Computed values

[Cr(OH)3(H2O)3](aq) (octahedral, quartet) was studied in ωB97M-V/SMD//B3LYP-D4 with no outer waters, where its Cr–hydroxido Wiberg BO equals 0.58 and its WBI(Cr–OH₂) equals 0.22.